Computed values

reaction Ti(CH3)* → Ti* + CH3* on Si/Ti-terminated C54-TiSi2(131) (axes a < b < c) / RPBE//rev-vdW-DF2 (remark: this method puts whole depositions too far uphill) / reaction energy E_rxn, non-interacting separate adsorbates: 0.49 eV
SiH2Cl2* → SiH2Cl* + Cl* on CsCl-type RuSi(110), Ru/Si termination, 2.1 C(CH2)3 per nm² precoverage, 0.97 nm² cell, tmm: trimethylenemethane / r2SCAN+rVV10//rev-vdW-DF2 (remark: not checked against measurements; the surface itself rearranges; the layer rearranges into a higher form than its reference, and a lower one may exist; an adsorbed state may be short-lived; it may split as it lands) / reaction energy E_rxn, non-interacting separate adsorbates: -0.51 eV